Task: estimate the optB88-vdW result for MoRu2Al (Fm-3m).
Answer: elastic tensor component C44 101.6 GPa, Voigt-Reuss-Hill Poisson ratio ν_VRH 0.361, speed of sound (longitudinal, polycrystalline) 6.035 km/s, transverse elastic wave velocity in the polycrystal 2.813 km/s and Debye temperature from elastic constants 388.5 K